When SiH₃OC(CF₃)(CHC(CF₃)(O))* on Rh(100) is calculated with rev-vdW-DF2 (remark: some starts fell apart, so it may be short-lived), the largest C-F bond length inside the adsorbate is 1.37 Å.
When gaseous GaH2(NMe2) (name: (dimethylamido)dihydridogallium) is calculated with G0W0@ωB97X-D3(BJ)//ωB97X-D3(BJ) (remark: not checked against measurements), the binding energy of occupied level 2 counted down from the HOMO, degenerate levels counted once is 11.1 eV, the binding energy of occupied level 3 counted down from the HOMO, degenerate levels counted once is 11.5 eV, the binding energy of occupied level 4 counted down from the HOMO, degenerate levels counted once is 13.2 eV, the binding energy of occupied level 5 counted down from the HOMO, degenerate levels counted once is 13.9 eV, the binding energy of occupied level 6 counted down from the HOMO, degenerate levels counted once is 14.3 eV and the binding energy of occupied level 7 counted down from the HOMO, degenerate levels counted once is 15.2 eV.
When gaseous SiEtF3 (name: ethyltrifluorosilane) is calculated with binary-encounter-Bethe (BEB) theory on G0W0 levels//ωB97X-D3(BJ) (remark: not checked against measurements), the total ionization cross section at an incident electron energy of 15 eV is 0.350 Å², the total ionization cross section at an incident electron energy of 20 eV is 2.15 Å², the total ionization cross section at an incident electron energy of 30 eV is 5.82 Å², the total ionization cross section at an incident electron energy of 50 eV is 9.44 Å², the total ionization cross section at an incident electron energy of 70 eV is 10.7 Å² and the total ionization cross section at an incident electron energy of 100 eV is 11.0 Å².
We ran r2SCAN ΔSCF on r2SCAN+rVV10 geometries on a C atom (in C5H7O2; bonded to 3 H and C; one of 2 alike) of reacted acetylacetone (enol) (split into C5H7O2 (on La) and H (on O)) on bare hexagonal La₂O₃(0001) surface (surface concentration Γ = 0.83 nm⁻²) (remark: not checked against measurements; other products may be lower; a little less sure, as it converged slowly) and found that its C 1s core-level shift relative to C bonded to 3 H and C in gas-phase Hacac, averaged over 2 such atoms is -1.12 eV and its final-state (screening) part of the C 1s shift (relative to C bonded to 3 H and C in gaseous Hacac, a mean over 2 such atoms) is -1.18 eV.
When the complex formed between Ta(CH₃)₃Cl₂ and CH₃ prior to the gas-phase abstraction yielding Ta(CH₂)(CH₃)₂Cl₂ and CH₄ (S = 1/2) is calculated with ωB97X-D3(BJ), the ΔS(298 K, 1 bar) relative to separated reactants is -124.2 J/(mol K), the d(Ta–C) of the additional bond between the reactants is 3.05 Å, the MBO(Ta–C) for the additional bond between reactants 1 and 2 is 0.24, the Hirshfeld charge of the first reactant fragment is -0.10 e and the net spin population on the first reactant fragment is 0.14.
When Mg incorporated on the Al sublattice adjacent to a N vacancy defect in wurtzite AlN (charge +1, spin 1/2, about Cs symmetry, nucleus: N with 4 Al at 1.85 to 1.91 Å, 1.85 Å from the atom with the most spin, mean of 2 alike) is calculated with DD-PBE0 on HSE06 geometries, the isotropic part of the nitrogen-14 hyperfine tensor is 5.73 MHz, the dipolar hyperfine coupling T of ¹⁴N (A∥ = A_iso + 2T) is 1.72 MHz, the quadrupolar coupling constant CQ for nitrogen-14 is 0.46 MHz and the integrated spin magnetization in the atom's Voronoi volume is 0.032 electrons.
When Li on Ga's site next to Zn on Ga's site in wurtzite GaN in P63mc (net spin 1 μB at charge 0 and 2 μB at charge -1, in a metastable form at charge 0) is calculated with r2SCAN (remark: may be a broken-symmetry spin state; this method missed its lab check), the E(−/0) - E_VBM is 0.15 eV and the E_CBM - E(−/0) is 2.21 eV.
When α-In₂Se₃-type Al₂S₂Se QL, atomic order S-Al-Se-Al-S (bottom first) (in a form that is polar, but stacked as AbBaC, on the polar form's lattice) is calculated with r2SCAN+rVV10 (remark: not checked against measurements), the relative energy with respect to the polar structure is -9.93 meV per 5-atom cell.